RPBE//r²SCAN+rVV10 predicts that the etch step H(g) → H (on the site's own Si), with the surface's Si-Ge parted (the first reaction of H• near the Si-Ge back bond of (*Ge)(*GeCl)(*Si)SiCl) on Si0.5Ge0.5(100)-(2×1), with one Cl on each dimer atom (1.22 nm² cell) (remark: r2SCAN+rVV10 missed its lab check on barriers; another bond may react more easily; one random arrangement of the alloy; semilocal DFT tends to lower or remove radicals' barriers; the saddle may be that of another motion) has an activation energy from the adsorbed state of 0.05 eV, a transition state energy with respect to the separated reactants of 0.14 eV, a transition-state energy relative to the final state, E_TS − E_FS of 1.15 eV and a max_(i<j) (E_j − E_i) along the reaction path of 0.14 eV.

r²SCAN-D4//ωB97X-D3(BJ) gives Pt(CH2CHCH2)2 + CH3SH → Pt(CH2CHCH2)(CH3S) + CH3CHCH2 (gas-phase protonolysis) (remark: the same calculation in ωB97M-V missed its lab check on activation energies; the saddle lies below the separated products) an enthalpy of activation at 298 K (singlet pathway, from separated reactants) of -19.9 kJ mol⁻¹.

rev-vdW-DF2 predicts that Pt on P's site in free-standing monolayer phosphorene (remark: the same atoms are lower as another defect; such values missed their lab check) has a transition level ε(0/-) measured from the VBM of 0.62 eV, a transition level ε(0/-) measured down from the CBM of 0.17 eV and a (0/-1) transition level referenced to vacuum of -4.54 eV.

r2SCAN predicts that a nearest-neighbor S_N–C_N pair in c-boron nitride (defect charge of 0) has an atoms-in-molecules (AIM) charge of one boron atom 1.0 Å from the defect's center of 2.02 e, a B Bader charge (mean of 2 atoms, 2.0 Å from defect centre) of 2.09 e, a B Bader charge (mean of 2 atoms, 2.2 Å from defect centre) of 2.13 e, an atoms-in-molecules (AIM) charge of one boron atom 2.7 Å from the defect's center of 2.10 e, a N Bader charge (mean of 2 atoms, 2.9 Å from defect centre) of -2.20 e and an atoms-in-molecules (AIM) charge of one boron atom 2.9 Å from the defect's center of 2.12 e.

HISS predicts that interstitial O in amorphous In-Zn oxide (In:Zn = 1:2) (remark: a learned potential made the glass; not checked against measurements; it may sooner change its charge at some sites; a lower hop is often missed) has a standard deviation over sites of the lowest single-hop barrier (charge -2, the spare oxide ion moves on) of 0.45 eV.

r2SCAN predicts that a nearest-neighbor Li_Ga–In_Ga pair in beta-gallium oxide (space group C2/m) (defect charge -2, Ga site with CN = 6, host d(Ga–O) = 1.94–2.07 Å) has an atoms-in-molecules (AIM) charge of one oxygen atom 1.4 Å from the defect's center of -1.31 e, an atoms-in-molecules (AIM) charge of one oxygen atom 1.5 Å from the defect's center of -1.31 e, an atoms-in-molecules (AIM) charge of one oxygen atom 2.4 Å from the defect's center of -1.31 e, an atoms-in-molecules (AIM) charge of one oxygen atom 2.6 Å from the defect's center of -1.30 e, an atoms-in-molecules (AIM) charge of one gallium atom 2.6 Å from the defect's center of 1.99 e and an O Bader charge (mean of 2 atoms, 2.7 Å from defect centre) of -1.31 e.

r²SCAN+rVV10 predicts that the band of the O-H stretch of OH bonded to Ga (one mode per cell) at the reacting site before the step O-H* + O-AlMe2* → (O)2AlMe* + CH4 (earlier: AlMe3 monomer binds at O-H and loses Me as CH4) on amorphous InGaZnO4 with 6.9 OH per nm² (1.2 nm² cell) (remark: one small patch, and a learned potential made the glass; noisy force constants) has a longitudinal interatomic force constant (Cartesian IFC) of the bond of 49.9 eV/Å².

r2SCAN predicts that atomic Co incorporated interstitially in a-C:H ([H] = 36 at.%) (in charge state 0, mean value across supercells) (remark: not checked against measurements; the glass is a bond-switching model; charge or spin leaves the guest in some cells; the glass settles at the lowest site, which raises the barrier; a lower path may be missing) has an E_m for migration 10 Å away from the lowest-energy site of 2.60 eV.

DD-r²SCAN gives the Sb_Y defect in cubic yttrium oxide (space group Ia-3) (on Y bonded to 6 O at 2.28 Å on average, magnetization 0 μB per cell at charge 0 and 1 μB per cell at charge -1, not the lowest-energy form at charge -1) (remark: one charge is never the lowest (negative U); the host also self-traps holes; such values missed their lab check) a full width at half maximum of the emission band at 0 K for hole capture at charge -1 of 0.50 eV.

PW6B95-D3(BJ)//ωB97X-D3(BJ) predicts that the gas-phase abstraction Ir(acac)3 + OH → Ir(CH3C(O)CHC(CH2)O)(acac)2 + H2O (acac: acetylacetonate) (remark: the same calculation in ωB97M-V missed its lab check on activation energies) has an enthalpy of activation at 298 K (doublet pathway, from separated reactants) of -17.7 kJ mol⁻¹.

HSE06 + transition-state theory with a kT/h prefactor predicts that a regular silicon–oxygen bond near the interface of amorphous HfO2 deposited on amorphous SiO2 (model 2) (0.7 Å into the amorphous SiO2 from interface 1, total charge 0, reaction: Si-O + H2 → Si-H + H-O) (remark: one path at one site in one model; not checked against measurements) has a log10 of the zero-point-energy-corrected forward reaction frequency in Hz (s⁻¹) at 125 °C of -22.7, a log10 of the zero-point-energy-corrected forward reaction frequency in Hz (s⁻¹) at 400 °C of -7.9, a base-10 logarithm of the reverse rate constant (s⁻¹) including zero-point energy at 125 °C of 5.6 and a base-10 logarithm of the reverse rate constant (s⁻¹) including zero-point energy at 400 °C of 8.8.

PBEsol gives the band of the bend of CH bonded to two C, Ir and Ru (the 3rd highest in wavenumber of 3 such; 2 modes per cell) at the reacting site after the step Ru(EtCp)2 → C14H17Ru* + H* (Ru(EtCp)2 dissociates at a C-H bond of an ethyl's CH3) on bare Ir(111) (1.0 nm² cell) (remark: such values missed their lab check in r2SCAN+rVV10; the product may have lower forms) an intensity-weighted average harmonic wavenumber of 502 1/cm.